Simulation summary

[r2SCAN] a-InZnO (In:Zn = 1:2), O atom (of those within 4 Å) whose 1s level changes most at an O vacancy (charge +2) (remark: such values missed their lab check; a learned potential made the glass; some sites aren't minima in HSE06; some sites include a lasting rearrangement of the glass): mean abs(C_Q) of ¹⁷O bonded to 1 In and 3 Zn (10 sites) = 2.83 MHz, average absolute quadrupolar coupling constant C_Q of O-17, 5 sites bonded to 4 Zn = 2.98 MHz
[r2SCAN] amorphous In-Ga-Zn-O (In:Ga:Zn = 4:1:1), O atom (of those within 4 Å) whose 1s level changes most at an O vacancy (charge +2) (remark: such values missed their lab check; a learned potential made the glass; some sites include a lasting rearrangement of the glass): mean magnitude of the ¹⁷O quadrupolar coupling constant C_Q over 31 sites = 3.68 MHz, lower end of the range of ¹⁷O C_Q magnitudes across 31 sites = 0.98 MHz, max abs(C_Q) of ¹⁷O over 31 sites = 6.35 MHz, ¹⁷O NQCC (C_Q) magnitude scatter (1σ, N = 31 sites) = 1.51 MHz, mean abs(C_Q) of ¹⁷O bonded to 2 In and 1 Ga (5 sites) = 5.17 MHz, average absolute quadrupolar coupling constant C_Q of O-17, 4 sites bonded to 2 In, 1 Ga and 1 Zn = 2.86 MHz
[r2SCAN] amorphous In-Ga-Zn oxide (In:Ga:Zn = 3:1:1), O atom (of those within 4 Å) whose 1s level changes most at an O vacancy (charge +2) (remark: such values missed their lab check; a learned potential made the glass; some sites aren't minima in HSE06; some sites include a lasting rearrangement of the glass): average absolute quadrupolar coupling constant C_Q of O-17, 4 sites bonded to 3 In = 5.63 MHz, average absolute quadrupolar coupling constant C_Q of O-17, 4 sites bonded to 4 In = 2.67 MHz, average absolute quadrupolar coupling constant C_Q of O-17, 5 sites bonded to 1 In, 1 Ga and 1 Zn = 4.07 MHz
[LAK on r²SCAN geometries] amorphous In-Ga-Zn-O (In:Ga:Zn = 3:1:2), hydroxyl's O at interstitial H (charge +1) (remark: such values missed their lab check; a learned potential made the glass; some sites aren't minima in HSE06; some sites include a lasting rearrangement of the glass): average absolute quadrupolar coupling constant C_Q of O-17, 6 sites bonded to 3 In = 5.69 MHz
[r2SCAN] a-InZnO (In:Zn = 1:1), O atom (of those within 4 Å) whose 1s level changes most at an O vacancy (charge 0) (remark: such values missed their lab check; a learned potential made the glass; some sites may ionize in a larger cell; some sites aren't minima in HSE06; some sites include a lasting rearrangement of the glass): mean abs(C_Q) of ¹⁷O bonded to 1 In and 3 Zn (7 sites) = 2.08 MHz
[LAK on r²SCAN geometries] amorphous In-Ga-Zn-O (In:Ga:Zn = 1:2:1), O atom (of those within 4 Å) whose 1s level changes most at interstitial H (charge -1) (remark: such values missed their lab check; a learned potential made the glass; most sites include a lasting rearrangement of the glass; most sites probably have a lower form): average absolute quadrupolar coupling constant C_Q of O-17, 4 sites bonded to 1 In, 2 Ga and 1 Zn = 2.74 MHz, average absolute quadrupolar coupling constant C_Q of O-17, 3 sites bonded to 1 In, 1 Ga and 1 Zn = 4.57 MHz
[r2SCAN] amorphous In-Ga-Zn-O (In:Ga:Zn = 2:3:1), O atom (of those within 4 Å) whose 1s level changes most at an O vacancy (charge 0) (remark: such values missed their lab check; a learned potential made the glass; some sites may ionize in a larger cell; some sites include a lasting rearrangement of the glass): mean magnitude of the ¹⁷O quadrupolar coupling constant C_Q over 32 sites = 4.05 MHz, lower end of the range of ¹⁷O C_Q magnitudes across 32 sites = 1.06 MHz, max abs(C_Q) of ¹⁷O over 32 sites = 5.65 MHz, ¹⁷O NQCC (C_Q) magnitude scatter (1σ, N = 32 sites) = 1.14 MHz, mean abs(C_Q) of ¹⁷O bonded to 2 In and 1 Ga (6 sites) = 4.40 MHz, average absolute quadrupolar coupling constant C_Q of O-17, 3 sites bonded to 2 In, 1 Ga and 1 Zn = 2.32 MHz
[LAK on r²SCAN geometries] amorphous Ga-Zn oxide (Ga:Zn = 5:1), O atom (of those within 4 Å) whose 1s level changes most at an O vacancy holding two H (charge 0) (remark: such values missed their lab check; a learned potential made the glass; some sites include a lasting rearrangement of the glass): mean magnitude of the ¹⁷O quadrupolar coupling constant C_Q over 8 sites = 5.17 MHz, lower end of the range of ¹⁷O C_Q magnitudes across 8 sites = 3.83 MHz, max abs(C_Q) of ¹⁷O over 8 sites = 6.76 MHz, ¹⁷O NQCC (C_Q) magnitude scatter (1σ, N = 8 sites) = 0.83 MHz
[HSE06 on r²SCAN geometries] amorphous In-Ga-Zn-O (In:Ga:Zn = 1:1:2), O atom (of those within 4 Å) whose 1s level changes most at an O vacancy holding one H (charge -1; with two electrons trapped on metals) (remark: such values missed their lab check; a learned potential made the glass; most sites may ionize in a larger cell; some sites include a lasting rearrangement of the glass; most sites are probably less stable than at charge +1): average absolute quadrupolar coupling constant C_Q of O-17, 3 sites bonded to 1 In, 1 Ga and 2 Zn = 2.63 MHz, mean abs(C_Q) of ¹⁷O bonded to 1 In and 3 Zn (3 sites) = 2.32 MHz, average absolute quadrupolar coupling constant C_Q of O-17, 4 sites bonded to 3 Zn = 4.81 MHz
[LAK on r²SCAN geometries] amorphous In-Ga-Zn-O (In:Ga:Zn = 1:3:2), hydroxyl's O at interstitial H (charge +1) (remark: such values missed their lab check; a learned potential made the glass; some sites include a lasting rearrangement of the glass): mean abs(C_Q) of ¹⁷O bonded to 1 Ga and 2 Zn (3 sites) = 4.42 MHz, mean abs(C_Q) of ¹⁷O bonded to 1 In and 1 Ga (6 sites) = 6.24 MHz, average absolute quadrupolar coupling constant C_Q of O-17, 4 sites bonded to 1 In, 1 Ga and 1 Zn = 6.01 MHz, mean abs(C_Q) of ¹⁷O bonded to 1 In and 1 Zn (3 sites) = 5.99 MHz, mean abs(C_Q) of ¹⁷O bonded to 1 In and 2 Zn (5 sites) = 5.54 MHz
[r2SCAN] a-InGaO (In:Ga = 3:1), hydroxyl's O at interstitial H (charge +1) (remark: such values missed their lab check; a learned potential made the glass; some sites aren't minima in HSE06; some sites include a lasting rearrangement of the glass): mean abs(C_Q) of ¹⁷O bonded to 1 In and 1 Ga (3 sites) = 5.84 MHz
[LAK on r²SCAN geometries] a-InGaO (In:Ga = 1:1), hydroxyl's O at an O vacancy holding two H (charge +2) (remark: such values missed their lab check; a learned potential made the glass; some sites aren't minima in HSE06): mean magnitude of the ¹⁷O quadrupolar coupling constant C_Q over 8 sites = 6.19 MHz, lower end of the range of ¹⁷O C_Q magnitudes across 8 sites = 5.42 MHz, max abs(C_Q) of ¹⁷O over 8 sites = 7.56 MHz, ¹⁷O NQCC (C_Q) magnitude scatter (1σ, N = 8 sites) = 0.79 MHz
[LAK on r²SCAN geometries] amorphous In-Ga-Zn-O (In:Ga:Zn = 2:1:2), O atom (of those within 4 Å) whose 1s level changes most at an O vacancy holding one H (charge -1; with two electrons trapped on metals) (remark: such values missed their lab check; a learned potential made the glass; most sites may ionize in a larger cell; some sites aren't minima in HSE06; some sites include a lasting rearrangement of the glass; most sites are probably less stable than at charge +1): mean abs(C_Q) of ¹⁷O bonded to 1 In and 2 Zn (3 sites) = 3.29 MHz, mean abs(C_Q) of ¹⁷O bonded to 1 In and 3 Zn (3 sites) = 2.82 MHz